Computed values

According to optB88-vdW//rev-vdW-DF2, the reaction Rh(cod)(Cp)* → Rh(Cp)* + cod* on Rh(111) precovered with 5.7 NH per nm² (1.57 nm² cell, cod: 1,5-cyclooctadiene) (remark: the same calculation in rev-vdW-DF2 missed its lab check on clean surfaces' barriers; DFT didn't follow the whole path; it binds differently on the clean surface; the clean surface's value is doubtful) has a change in transition-state energy from the clean surface, with both energies relative to the gas of 0.87 eV.
According to RPBE//rev-vdW-DF2, the reaction (Cp)* → cyclo[CCHCHCHCH]* + H* on Si-terminated CoSi2(111) precovered with 2.0 Co(Cp) per nm² (surface cell area 1.49 nm²) (remark: the clean surface's cell may differ in width) has a change in transition-state energy from the clean surface, with both energies relative to the gas of 0.35 eV.
At the RPBE//rev-vdW-DF2 level, the reaction Ni(CO)4* → Ni(CO)3* + CO* on Al/Ni-terminated NiAl(110) precovered with 6.4 CO per nm² (surface cell area 0.94 nm²) (remark: it binds differently on the clean surface) shows a change in transition-state energy from the clean surface, with both energies relative to the gas of 1.18 eV.
At the RPBE//rev-vdW-DF2 level, the reaction Ru(EtCp)(dmpd)* → Ru(dmpd)* + (EtCp)* on Ru(0001) precovered with 10.1 H per nm² (1.59 nm² cell, dmpd: 2,4-dimethylpentadienyl) (remark: the layer rearranges into a higher form than its reference, and a lower one may exist; the search may have missed a lower arrangement of the layer; DFT didn't follow the whole path; the saddle is mainly another motion than the bond's breaking; the clean surface's value is doubtful) shows a change in transition-state energy from the clean surface, with both energies relative to the gas of 0.79 eV.
At the RPBE//rev-vdW-DF2 level, HCOOH* dissociation to HCOO* + H* on Cl/Mo(110) with 8.9 Cl atoms/nm² (surface cell area 1.12 nm²) (remark: the layer rearranges into a higher form than its reference, and a lower one may exist; it binds differently on the clean surface) shows a change in transition-state energy from the clean surface, with both energies relative to the gas of 1.54 eV.
At the r2SCAN+rVV10//rev-vdW-DF2 level, the decomposition of adsorbed HI to H and I adatoms on Si-terminated tetragonal-phase MoSi$_{2}$(112) already carrying 14.5 O adatoms per square nanometer (surface cell area 1.24 nm²) (remark: the same calculation in rev-vdW-DF2 missed its lab check on clean surfaces' barriers; the layer has a lower arrangement that the search missed; the surface itself rearranges; may include a further rebuilding of the surface; the clean surface's value is doubtful) shows a change in transition-state energy from the clean surface, with both energies relative to the gas of -0.31 eV.
According to rev-vdW-DF2, the reaction Cu(dmap)2* → Cu(CH3N(CH3)CH2CH(CH2)O)(dmap)* + H* on Al-terminated θ-CuAl2(001) precovered with 1.6 dmap per nm² (1.83 nm² cell, dmap: 1-dimethylamino-2-propoxide) (remark: this method missed its lab check on clean surfaces' barriers; the surface itself rearranges; the layer rearranges into a higher form than its reference, and a lower one may exist; a lower path, on which other bonds change too, may exist; it binds differently on the clean surface) has a change in transition-state energy from the clean surface, with both energies relative to the gas of 1.94 eV.
At the rev-vdW-DF2 level, the reaction N2H4* → 2 NH2* on Ir(111) precovered with 1.9 (MeCp) per nm² (surface cell area 1.61 nm²) (remark: this method missed its lab check on clean surfaces' barriers; the clean surface's cell may differ in width) shows a change in transition-state energy from the clean surface, with both energies relative to the gas of 0.56 eV.
According to r2SCAN+rVV10//rev-vdW-DF2, the reaction SiH3CH3* → CH3* + SiH3* on Si-terminated IrSi(011) (axes b < a < c) precovered with 3.2 (Cp) per nm² (surface cell area 1.57 nm²) (remark: the same calculation in rev-vdW-DF2 missed its lab check on clean surfaces' barriers; only an estimate, as no saddle converged; the clean surface's cell may differ in width; it binds differently on the clean surface) has a change in transition-state energy from the clean surface, with both energies relative to the gas of 0.44 eV.